First-principles data

With LDA on r2SCAN geometries, we obtain for slip by 1/3[-1-123] on the (11-22) plane in SiC (carborundum) [P6_3mc] (between atomic planes 0.99 Å apart) (remark: not checked against measurements) an unstable SFE with out-of-plane relaxation only of 5183 mJ/m².
Calculations on slip by [001] on (110) in RhAl [Pm-3m] (under 3% compressive strain along the plane's normal, counting the work against that constant stress) with LDA on r2SCAN geometries (remark: not checked against measurements) yield an unstable SFE with out-of-plane relaxation only of 1932 mJ/m².
Calculations on slip by 1/6[11-2] on the (111) plane in AlSb (aluminium antimonide) [F-43m] (in the glide set, with 2×10²⁰ free electrons per cm³) with LDA on r2SCAN geometries (remark: not checked against measurements) yield an unstable SFE with out-of-plane relaxation only of 1123 mJ/m² and a generalized stacking fault energy (GSFE) at the end of the slip path, relaxed only normal to the fault plane of 22.0 mJ/m².
With PBEsol on r2SCAN geometries, we obtain for slip by 1/2[1-11] on the (110) plane in RuAl (ruthenium monoaluminide) [Pm-3m] (under 2% tensile biaxial strain in the plane) (remark: not checked against measurements) a γus (normal and lateral relaxation) of 982 mJ/m².